DFT results

Task: estimate the r2SCAN meta-GGA result for tetragonal CrThN2 [P4/mmm, #123].
Answer: net magnetization 0.00 μ_B/atom

Task: estimate the r2SCAN meta-GGA result for orthorhombic SrMn3HfN5 [Cmc2_1, #36].
Answer: net magnetization 0.00 μ_B/atom

Q: What does r2SCAN meta-GGA give for triclinic ZnTa2O5 [P-1, #2]?
A: The net magnetization is 0.00 μ_B/atom.

Task: estimate the r²SCAN+U result for tetragonal GeVO4 [P-42_1m, #113].
Answer: net magnetization 0.00 μ_B/atom

Q: What does r²SCAN+rVV10 give for monoclinic LaPtPO [C2/m, #12]?
A: The net magnetization is 0.00 μ_B/atom.

Q: What does r²SCAN+U give for monoclinic Nb2MoO6 [P2/c, #13] (remark: the magnetic order is undecided)?
A: The net magnetization is 0.00 μ_B/atom.

Task: estimate the r²SCAN+rVV10 result for Nb2SiO7 [P4/mbm].
Answer: net magnetization 0.00 μ_B/atom

Task: estimate the HSEsol result for orthorhombic Cs2ZnSb2Te5 [Pnma, #62].
Answer: net magnetization 0.00 μ_B/atom

Q: What does r2SCAN meta-GGA give for Cs2CuNbS4 [Imm2]?
A: The net magnetization is 0.00 μ_B/atom.

Q: What does r²SCAN+U give for triclinic CaFe6O10 [P-1, #2]?
A: The net magnetization is 0.00 μ_B/atom.

Q: What does r²SCAN+rVV10 give for tetragonal Rh3V2O10 [P4_2/mnm, #136]?
A: The net magnetization is 0.00 μ_B/atom.

Task: estimate the r2SCAN meta-GGA result for Zr2TaBC2 [Cmcm].
Answer: net magnetization 0.00 μ_B/atom

Task: estimate the r2SCAN meta-GGA result for hexagonal MnN [P6_3/mmc, #194].
Answer: net magnetization 0.00 μ_B/atom

Task: estimate the r2SCAN meta-GGA result for Ge2MoS7 [P2].
Answer: net magnetization 0.00 μ_B/atom

Task: estimate the r²SCAN+rVV10 result for monoclinic Ga2AlSbTe6 [C2/m, #12].
Answer: net magnetization 0.00 μ_B/atom

Q: What does r²SCAN+rVV10 give for tetragonal RuIrO5 [P4_2/mnm, #136] (remark: the magnetic order is undecided)?
A: The net magnetization is 0.00 μ_B/atom.